Calculated properties

We ran MACE-MPA-0 (machine-learned potential) on Mo2WAl in P4/mmm and found that its elastic constant C44 is 74.73 GPa, its ν_VRH is 0.345, its longitudinal wave speed cL in a polycrystal is 5.403 km/s, its polycrystalline shear wave velocity is 2.629 km/s and its Debye temperature from elastic constants is 353.4 K.